formula & symmetry & system & theory & remark & result \\
\hline
Al$_{2}$IrW$_{3}$Ta$_{2}$ & P4mm & - & MACE-MPA-0 (machine-learned potential) & - & cell volume per atom 15.8 Å^3/atom \\
Mo$_{2}$Ta$_{3}$ & I4/mmm & - & DFT-r2SCAN & - & cell volume per atom 16.9 Å^3/atom \\
BiLaLi$_{2}$S$_{4}$ & P2/m & - & PET-MAD-S 1.6+D3(BJ) (machine-learned potential) & - & cell volume per atom 21.7 Å^3/atom \\
NaHClBr & Cm & - & AM05 & - & cell volume per atom 27.1 Å^3/atom \\
CaSr$_{2}$Ra$_{3}$Se$_{3}$Te$_{3}$ & Cm & - & N12 & doubtful: it includes the strain energy of another functional's geometry & mixing energy relative to RaSrSeTe and RaCaSeTe in the R3m structure 3.547 meV/atom \\
Hf2PbC & P63/mmc & +1.5% biaxial strain in the (0001) plane, other dimensions held & PET-MAD-S 1.6 (machine-learned potential) & - & energy relative to the unstrained structure 6.988 meV/atom; mean in-plane stress (negative in compression) 4.035 GPa \\
Au3AgZn4 & R-3m & at 10 GPa & DFT-r2SCAN & without LO-TO splitting & highest optical phonon frequency at Γ 184 cm-1 \\
Zn$_{2}$Hg$_{2}$MgSe$_{5}$ & Imm2 & - & DFT-PBEsol & - & cell volume per atom 25.6 Å^3/atom \\